Computed values

| crystal | space group | system | method | mean electron mass [m_e] |
|---|---|---|---|---|
| MgHgZnSe3 | P6_3mc | at 6 GPa | TASK | 0.16 |